Calculated properties

[r²SCAN] GaPt2Ba in P6_3/mmc: field gradient Vzz (Pt) = 23.0 ×10²¹ V/m², field gradient's asymmetry (Pt) = 0.00
[r²SCAN] L10 PtZn in P4/mmm: field gradient Vzz (Pt) = -9.74 ×10²¹ V/m², field gradient's asymmetry (Pt) = 0.00
[r²SCAN] In3Pt4PdBa2 in P-4m2: field gradient Vzz (Pd) = -0.84 ×10²¹ V/m²
[r²SCAN] IrLa2CaO6 in P2_1/c: field gradient Vzz (Ir) = -33.4 ×10²¹ V/m², field gradient's asymmetry (Ir) = 0.18, quadrupole coupling size (Ir) = 660 MHz, highest NQR line (Ir) = 332 MHz
[r²SCAN] IrFe4Ti5 in P4/mmm: field gradient Vzz (Ir) = -4.74 ×10²¹ V/m², field gradient's asymmetry (Ir) = 0.00, quadrupole coupling size (Ir) = 93.6 MHz, highest NQR line (Ir) = 46.8 MHz
[r²SCAN] PtIr2Rh in P4mm: field gradient Vzz (Rh) = -0.09 ×10²¹ V/m², field gradient Vzz (Pt) = 1.27 ×10²¹ V/m², field gradient's asymmetry (Pt) = 0.00
[r²SCAN] Zn2AuNi in P4/mmm: field gradient Vzz (Au) = -3.28 ×10²¹ V/m², field gradient's asymmetry (Au) = 0.06
[r²SCAN] Sr3Pd7Au2 in R-3m: field gradient Vzz (Au) = -25.4 ×10²¹ V/m², field gradient's asymmetry (Au) = 0.00, quadrupole coupling size (Au) = 336 MHz, highest NQR line (Au) = 168 MHz
[r2SCAN+rVV10] AuCsPSeS2 in C2/m: field gradient Vzz (Au) = -53.4 ×10²¹ V/m², field gradient's asymmetry (Au) = 0.12
[r2SCAN+rVV10] AuCoSb6 in C2/m: field gradient Vzz (Au) = 2.68 ×10²¹ V/m², field gradient's asymmetry (Au) = 0.60
[r²SCAN] GaIrRhV in I-4m2: field gradient Vzz (Ir) = 8.06 ×10²¹ V/m², field gradient's asymmetry (Ir) = 0.03, quadrupole coupling size (Ir) = 159 MHz, highest NQR line (Ir) = 79.5 MHz
[r²SCAN] Al2PtPdBa in P4/nmm: field gradient Vzz (Ba) = 0.26 ×10²¹ V/m², quadrupole coupling size (Ba) = 1.51 MHz, highest NQR line (Ba) = 0.755 MHz
[r²SCAN] SrPdAuGa2 in I-4m2: field gradient Vzz (Au) = 9.81 ×10²¹ V/m², field gradient's asymmetry (Au) = 0.00, quadrupole coupling size (Au) = 130 MHz, highest NQR line (Au) = 64.9 MHz
[r²SCAN] Zn3PtSc6 in P2_1/m: field gradient Vzz (Pt) = 9.19 ×10²¹ V/m², field gradient's asymmetry (Pt) = 0.07
[r2SCAN+rVV10] Na2AuInCl6 in P1: field gradient Vzz (Au) = -35.3 ×10²¹ V/m², field gradient's asymmetry (Au) = 0.21, quadrupole coupling size (Au) = 467 MHz, highest NQR line (Au) = 235 MHz
[r²SCAN] Ir5Co in P-62m: field gradient Vzz (Co) = -0.64 ×10²¹ V/m², field gradient's asymmetry (Co) = 0.31, quadrupole coupling size (Co) = 6.51 MHz, highest NQR line (Co) = 1.38 MHz
[r²SCAN] IrMgLa2O6 in R-3: field gradient Vzz (Ir) = -26.0 ×10²¹ V/m², field gradient's asymmetry (Ir) = 0.87, quadrupole coupling size (Ir) = 513 MHz, highest NQR line (Ir) = 287 MHz
[r²SCAN] AuCd-type IrMo: field gradient Vzz (Ir) = -5.76 ×10²¹ V/m², field gradient's asymmetry (Ir) = 0.25
[r²SCAN] Pt4Ir in I4/m: field gradient Vzz (Ir) = -0.03 ×10²¹ V/m², field gradient Vzz (Pt) = 3.16 ×10²¹ V/m², field gradient's asymmetry (Pt) = 0.95
[r²SCAN] PtNi3 in Cmmm: field gradient Vzz (Pt) = 3.10 ×10²¹ V/m², field gradient's asymmetry (Pt) = 0.29
[r2SCAN+rVV10] HgBa2S5 in Pnma: field gradient Vzz (Hg) = -69.5 ×10²¹ V/m², field gradient's asymmetry (Hg) = 0.06
[r2SCAN+U] TlFeIrO6 in P312: field gradient Vzz (Ir) = 3.01 ×10²¹ V/m², field gradient's asymmetry (Ir) = 0.75
[r²SCAN] Ag2PtY3 in P-3m1: field gradient Vzz (Pt) = -2.10 ×10²¹ V/m², field gradient's asymmetry (Pt) = 0.00, field gradient Vzz (Ag) = 0.03 ×10²¹ V/m²
[r²SCAN] InMg2Sr6 in Fmmm: field gradient Vzz (Mg) = -0.05 ×10²¹ V/m², field gradient's asymmetry (Mg) = 0.21, quadrupole coupling size (Mg) = 0.225 MHz, highest NQR line (Mg) = 0.067 MHz, field gradient Vzz (In) = 0.68 ×10²¹ V/m², field gradient's asymmetry (In) = 0.25